Calculated properties

Compound  Symmetry  System  Method  Remark  Density of states within about 0.2 eV of the Fermi level [states/eV per atom]
Cd2SeSn2Te3  R-3m  -  DFT-HSE06  -  0.060
C2Ge3  I-4m2  constrained to the Si3C2 lattice  DFT-PBEsol  doubtful  0.406